| Formula | Space group | System | Method | Remark | Energy relative to the ferromagnetically initialized configuration [meV per V atom] |
|---|---|---|---|---|---|
| VPt2S6 | R-3 | spins alternating (10-11) planes | r²SCAN | doubtful: it includes the strain energy of another functional's geometry | -64.26 |